DFT results

Within PBE0-D3(BJ)//ωB97X-D3(BJ), the gas-phase ion-pair formation e⁻ + PH2(OtBu) → PH2⁻ + OtBu⁺ (rearranged) + e⁻ (remark: not checked against measurements) is found to have a thermodynamic threshold energy at 0 K of 7.95 eV. Within r²SCAN-D4//ωB97X-D3(BJ), the gas-phase dissociative electron attachment e⁻ + MgH(OMe) → MgH + OCH3⁻ (remark: not checked against measurements) is found to have a thermodynamic threshold energy at 0 K of 2.48 eV. Within PBE0-D3(BJ)//ωB97X-D3(BJ), the gas-phase dissociative ionization e⁻ + SiH2(NsBu2) → SiH(NsBu2)⁺ + H + 2 e⁻ (remark: not checked against measurements) is found to have a thermodynamic threshold energy at 0 K of 9.50 eV. Within r²SCAN-D4//ωB97X-D3(BJ), the gas-phase dissociative ionization e⁻ + MoCl3(NCMe)2 → MoCl3(NCMe) + MeCN⁺ + 2 e⁻ (NCMe: acetonitrile) (remark: not checked against measurements) is found to have a thermodynamic threshold energy at 0 K of 12.78 eV. the neutral Cl loss channel in DEA to gaseous InCl$_2$(NH$_3$) leaving InCl(NH$_3$)⁻ as a loosely bound complex was studied in ωB97M-V//ωB97X-D3(BJ) (remark: not checked against measurements), where its thermodynamic threshold energy at 0 K equals 2.15 eV. the gas-phase ion-pair formation e⁻ + (SiMe2OMe)2O → CH3Si(O)(CH3)OSi(CH3)2OCH3⁺ (rearranged) + CH3⁻ + e⁻ (parent molecule: 1,3-dimethoxytetramethyldisiloxane) was studied in ωB97M-V//ωB97X-D3(BJ) (remark: not checked against measurements), where its thermodynamic threshold energy at 0 K equals 8.72 eV. Within r²SCAN-D4//ωB97X-D3(BJ), the gas-phase dissociative ionization e⁻ + AlMe2(NEt2) → AlMe(NEt2) + CH3⁺ + 2 e⁻ (remark: not checked against measurements) is found to have a thermodynamic threshold energy at 0 K of 13.43 eV. Within r²SCAN-D4//ωB97X-D3(BJ), the gas-phase dissociative ionization e⁻ + GaF3(NHMe2) → GaF2(NHMe2)⁺ + F + 2 e⁻ (remark: not checked against measurements) is found to have a thermodynamic threshold energy at 0 K of 12.50 eV. the gas-phase dissociative ionization e⁻ + AlCl(OMe) → Al(OMe) + Cl⁺ + 2 e⁻ was studied in ωB97M-V//ωB97X-D3(BJ) (remark: not checked against measurements), where its thermodynamic threshold energy at 0 K equals 15.79 eV. electron attachment to an isolated Si(SiH$_3$)Cl$_3$ molecule with dissociation into neutral SiCl$_3$ and the SiH$_3$⁻ anion was studied in r²SCAN-D4//ωB97X-D3(BJ) (remark: not checked against measurements), where its thermodynamic threshold energy at 0 K equals 1.76 eV. electron attachment to an isolated SnH$_3$(SiH$_3$) molecule with dissociation into neutral SnH$_3$ and the SiH$_3$⁻ anion was studied in ωB97M-V//ωB97X-D3(BJ) (remark: not checked against measurements), where its thermodynamic threshold energy at 0 K equals 1.40 eV. Within PBE0-D3(BJ)//ωB97X-D3(BJ), the gas-phase dissociative electron attachment e⁻ + TiCl2(OtBu) → TiCl(OtBu) + Cl⁻ (remark: not checked against measurements) is found to have a thermodynamic threshold energy at 0 K of 1.22 eV. the gas-phase dissociative ionization e⁻ + CuMe2 → CuMe⁺ + CH3 + 2 e⁻ was studied in B2GP-PLYP-D3(BJ)//ωB97X-D3(BJ) (remark: not checked against measurements; the double hybrid and the other functionals disagree), where its thermodynamic threshold energy at 0 K equals 9.10 eV. Within PBE0-D3(BJ)//ωB97X-D3(BJ), the gas-phase dissociative ionization e⁻ + styrene → Ph + C2H3⁺ + 2 e⁻ is found to have a thermodynamic threshold energy at 0 K of 13.55 eV. NbCl$_2$⁻ formation by electron attachment to gas-phase NbOCl$_2$ with loss of a neutral oxygen atom was studied in ωB97M-V//ωB97X-D3(BJ) (remark: not checked against measurements; a ground state's spin is unsure), where its thermodynamic threshold energy at 0 K equals 5.75 eV. Within ωB97M-V//ωB97X-D3(BJ), AlFCl⁻ formation by electron attachment to gas-phase AlF$_2$Cl with loss of a neutral fluorine atom (remark: not checked against measurements) is found to have a thermodynamic threshold energy at 0 K of 4.35 eV.